rhombohedral Pb$_5$S$_2$Se$_2$Te (space group R3m, #160), -1% uniaxial strain along [0001] by PBEsol → strain energy 0.410 meV/atom, axial stress under uniaxial loading (tensile positive) -0.461 GPa
orthorhombic Al$_2$BiSbO$_8$ (space group Cmmm, #65) by PBEsol → direction-averaged hole mass m$_h$ (harmonic mean) 1.299 m_e, Voigt–Reuss–Hill shear modulus 106.9 GPa, Hill Young's modulus E$_H$ 271.9 GPa, Hill-averaged Poisson ratio 0.272, longitudinal sound speed in the polycrystalline material 7.195 km s⁻¹, shear sound speed (polycrystalline) 4.026 km s⁻¹
tetragonal BaSrLa$_4$Mg$_2$O$_{10}$ (space group I422, #97) by PBEsol → Voigt–Reuss–Hill shear modulus 57.31 GPa, Hill Young's modulus E$_H$ 146.9 GPa, elastic tensor component C$_{11}$ 188.7 GPa, elastic tensor component C$_{12}$ 72.22 GPa, elastic tensor component C$_{13}$ 71.99 GPa
Zn5S3Te2 (space group R3m) by PET-OMAD-S (machine-learned potential) → Voigt–Reuss–Hill shear modulus 27.01 GPa, Hill Young's modulus E$_H$ 70.65 GPa, elastic tensor component C$_{11}$ 101.9 GPa, elastic tensor component C$_{12}$ 42.24 GPa, elastic tensor component C$_{13}$ 36.49 GPa, elastic tensor component C$_{33}$ 117.3 GPa
PdPtGeSi (space group Pmc21) by r2SCAN → near-Fermi-level density of states (DOS, window half-width ≈ 0.2 eV) 0.237 states/eV per atom
rhombohedral MgCaO$_2$ (space group R-3m, #166), -1.6% biaxial strain in the (0001) plane by SevenNet-l3i5 (machine-learned potential) → strain energy 4.867 meV/atom, ⟨σ$_∥$⟩ (tension positive) -4.226 GPa
tetragonal BaInGa$_3$ (space group I-4m2, #119), +3% biaxial strain in the (001) plane by r2SCAN → wavenumber of the lowest-lying optical phonon at the Brillouin zone centre (negative if imaginary) 52.95 cm-1
monoclinic H$_4$CuO$_2$Br$_2$ (space group C2/m, #12) by PBEsol (remark: not the ground state) → largest on-site spin moment 0.565 μ_B
monoclinic K$_2$Na$_2$SiO$_4$ (space group C2/m, #12) by PBEsol (remark: without LO-TO splitting) → highest-frequency Γ mode without LO–TO splitting 655 cm-1
tetragonal Ba$_2$As (space group I4/mmm, #139), -1.5% biaxial strain in the (100) plane by optB88-vdW → near-Fermi-level density of states (DOS, window half-width ≈ 0.2 eV) 0.604 states/eV per atom
monoclinic Ag$_2$ZnSiS$_3$Se (space group Cm, #8) by PBEsol (remark: without LO-TO splitting) → highest-frequency Γ mode without LO–TO splitting 491 cm-1
KZn2BO3Cl2 (space group R32, No. 155), ε_biax = +1.5% in the (0001) plane, all other strains zero by SevenNet-l3i5 (machine-learned potential) → wavenumber of the lowest-lying optical phonon at the Brillouin zone centre (negative if imaginary) 42.29 cm-1